Simulation summary

With HSEsol+SOC, we obtain for a (100) slab of tetragonal CsRbBr$_2$F$_2$ [I4mm, #107] (10.4 Å film) a calculated smallest direct gap of 3.280 eV. With DFT-PBEsol, we obtain for a (010) slab of monoclinic CsRbHOCl [Cm, #8] (6.5 Å film) a calculated smallest direct gap of 2.708 eV.